Calculated properties

* amorphous InGaZnO4 of low density (4.75 g/cm³), Ga atom (bonded to 4 O; 2.44 Å from the defect) at an O vacancy holding two H (charge +2; as one H on metal and a hydroxyl; the missing O was bonded to 2 In and 1 Ga; nearest metals Ga at 1.7 Å, In at 2.0 Å, In at 2.4 Å, Ga at 3.3 Å and Zn at 3.8 Å): DFT-r2SCAN (remark: not checked against measurements; a learned potential made the glass; without the cell's charged background, about 0.2 eV higher per unit of positive charge; with the core hole its sign may differ) initial-state Ga 1s binding energy relative to the average for gallium in the defect-free film 0.42 eV, ΔEB(Ga 1s, initial state) with respect to the same site in the defect-free cell 0.55 eV